Calculated properties

When Cl occupying the oxygen site in underdense a-InGaZnO₄ (ρ = 4.75 g cm⁻³) (charge +1, as a chloride ion, with Cl bonded to Zn at 2.41 Å, Zn at 2.60 Å, In at 2.61 Å) is calculated with DFT (r2SCAN) (remark: a learned potential made the glass), the highest harmonic frequency from a partial Hessian of the defect atoms only is 265 cm⁻¹ and the QTAIM charge of that Cl atom is -0.66 e.